Crystal, System, Theory, Remark, Free-surface segregation energy of a solute from a substitutional site in bulk Ir to the Ir fracture surface (negative if bound) [eV]
Cu segregated to the coincidence interface between Ir(111) and TiN(001), "one solute atom per 1.02 nm², matched at 16:11 surface cells, rotated by 4.3°, TiN strained by 3.6% and 0.3%", DFT-r2SCAN, "not checked against measurements; an idealized interface, with no sites tried inside the TiN; may not be fully relaxed", -0.39
Mg at the Ir(111)/3C-SiC(111) coincidence interface with Si-terminated SiC, "one solute atom per 0.77 nm², matched at 4:3 surface cells, rotated by 30°, SiC strained by 1.9% and 1.9%", DFT-r2SCAN, "not checked against measurements; an idealized interface, with no sites tried inside the SiC; the conductor would break within itself first", -0.68